Computed values

Q: What does r2SCAN+rVV10 give for Pm-3m LaCd(110) on Pm-3m CoAl(110)?
A: The W_sep is 2.85 J/m^2, the smallest cross-interface atomic separation is 2.45 angstrom and the V_CPD is -1.69 eV.

Task: estimate the r2SCAN+rVV10 result for tetragonal Ga2AsP(100) [zincblende (110)] on a cubic PbSe(100) substrate, coincidence cell 3.
Answer: W_sep 0.442 J/m^2, smallest cross-interface atomic separation 2.51 angstrom and interfacial dipole 0.681 eV

Q: What does r2SCAN+rVV10 give for tetragonal Bi2OS2(001) on a cubic BaO(100) substrate?
A: The W_sep is 0.598 J/m^2, the smallest cross-interface atomic separation is 3.25 angstrom and the interfacial dipole is 1.75 eV.

Q: What does r2SCAN+rVV10 give for hexagonal Ti(10-11) on a tetragonal TiAl(110) substrate?
A: The W_sep is 3.83 J/m^2, the smallest cross-interface atomic separation is 2.69 angstrom and the V_CPD is -0.314 eV.

Task: estimate the r2SCAN+rVV10 result for rhombohedral RbNdSe2(10-14) on a tetragonal BaTiO3(100) substrate, coincidence cell 2.
Answer: W_sep 0.775 J/m^2, smallest cross-interface atomic separation 2.39 angstrom and interfacial dipole -0.289 eV

Task: estimate the r2SCAN+rVV10 result for hexagonal La(0001) on a monoclinic HfO2(10-1) substrate (remark: this method failed a lab check: work of separation).
Answer: W_sep 1.74 J/m^2

Task: estimate the r2SCAN+rVV10 result for P63/mmc InSe(0001) on F-43m AlP(111)A.
Answer: W_sep 0.421 J/m^2, smallest cross-interface atomic separation 2.78 angstrom and interfacial dipole -0.513 eV

Task: estimate the r2SCAN+rVV10 result for cubic SrS(100) on a tetragonal GdVO4(110) substrate.
Answer: W_sep 0.559 J/m^2, smallest cross-interface atomic separation 2.43 angstrom and interfacial dipole -0.860 eV